r2SCAN predicts that B at a vacancy trap on the Ni sublattice of dinickel silicide (Ni2Si) (space group Pnma, #62) (lowest-energy Ni site, B coordinated by 8 Ni, one Si atom moved from its own sublattice to the Ni sublattice) has a vibrational energy ħω of B in the fixed host (lowest of three modes) of 39 meV, a vibrational energy ħω of B in the fixed host (middle of three modes) of 46 meV and a vibrational energy ħω of B in the fixed host (highest of three modes) of 66 meV.
r2SCAN predicts that a boron interstitial (B_{i}) in divanadium nitride (V2N) (space group P-31m, #162) (other low-energy B position, 6 V + 2 N coordination, distance to nearest ideal V site 1.96 Å) has a vibrational energy ħω of B in the fixed host (lowest of three modes) of 85 meV, a vibrational energy ħω of B in the fixed host (middle of three modes) of 85 meV and a vibrational energy ħω of B in the fixed host (highest of three modes) of 94 meV.